Sn2PbP2 (space group P-4m2) | DFT-PBE (remark: doubtful) | D(E) averaged from about 0.2 eV below to about 0.2 eV above EF 0.491 states/eV per atom
Ni3Sn2In2 (space group C2/m) | DFT-PBEsol | D(E) averaged from about 0.2 eV below to about 0.2 eV above EF 0.447 states/eV per atom
Ca2AgAuP2 (space group P-6m2), on the lattice of Sr2AgAuP2 | DFT-r2SCAN (remark: doubtful) | D(E) averaged from about 0.2 eV below to about 0.2 eV above EF 0.030 states/eV per atom
CaMnPb (space group P4/nmm) | LAK (remark: not the ground state) | D(E) averaged from about 0.2 eV below to about 0.2 eV above EF 0.578 states/eV per atom | spin polarisation in the vicinity of the Fermi level -48.68 % | maximum local spin moment 4.120 μB
CuO2 (space group Cmcm) | DFT-PBE | D(E) averaged from about 0.2 eV below to about 0.2 eV above EF 0.982 states/eV per atom
PtPdSi (space group P-62m), -1% (0001) biaxial strain | r2SCAN+SOC | D(E) averaged from about 0.2 eV below to about 0.2 eV above EF 0.178 states/eV per atom | total energy per atom referenced to zero strain 2.320 meV/atom | direction-averaged in-plane stress σip (positive for tension) -2.613 GPa
L12 ScPt3 (space group Pm-3m) | r2SCAN+rVV10 | D(E) averaged from about 0.2 eV below to about 0.2 eV above EF 0.655 states/eV per atom | average Fermi velocity 4.081 10⁵ m/s | Hill shear modulus 105.3 GPa | Young's modulus (Voigt–Reuss–Hill average) 273.6 GPa | elastic tensor component C11 331.4 GPa | elastic tensor component C12 175.4 GPa
C11b Cr2Al | DFT-PBE | D(E) averaged from about 0.2 eV below to about 0.2 eV above EF 0.880 states/eV per atom | average Fermi velocity 2.629 10⁵ m/s